PBE+D3(BJ) gives Sn4S3Se5 [P3m1] (on the lattice of Mo4S3Se5) a theoretical band gap of 0.00 eV.
GFN1-xTB (tight binding) gives InGa$_{2}$As$_{3}$ [Imm2, no. 44] (ε_[001] = +3%, uniaxial) a volume of 24.6 Å³ per atom.
PBEsol gives In$_{3}$Ga$_{4}$As$_{7}$ [R3m, no. 160] a volume of 25.1 Å³ per atom.
r2SCAN predicts that a 2D form of ordered As$_{2}$S$_{0.5}$Se$_{2.5}$ has an ionization potential of 5.38 eV.